compound & space group & system & functional & energy relative to the unstrained cell [meV/atom] & mean in-plane stress, positive in tension [GPa] \\
\hline
AgAlS2 & R-3m & +2% (0001) biaxial strain, out-of-plane dimension fixed & r2SCAN meta-GGA & 7.244 & 2.912 \\